| Formula | Symmetry | Theory | Result |
|---|---|---|---|
| Ca$_3$EuBi$_2$Sb$_4$ | No. 8 | PET-OMat-S (machine-learned potential) | highest zone-centre vibration of the computed cell 168.4 cm⁻¹; energy of mixing from Ca2BiSb2 and Eu2BiSb2 in the Immm structure 3.901 meV/atom |
| BeHg3Te2S2 | Amm2 | DFT-PBEsol | highest zone-centre vibration of the computed cell 436.8 cm⁻¹ |
| Sr$_4$Ta$_3$NbO$_{14}$ | No. 38 | SevenNet-l3i5 (machine-learned potential) | highest zone-centre vibration of the computed cell 829.1 cm⁻¹ |
| Ca$_5$Ir$_3$S$_4$O$_8$ | No. 38 | SevenNet-l3i5 (machine-learned potential) | highest zone-centre vibration of the computed cell 504.4 cm⁻¹; energy of mixing from Ca5Ir3O12 and Ca5Ir3S12 in the P-62m structure 169.7 meV/atom |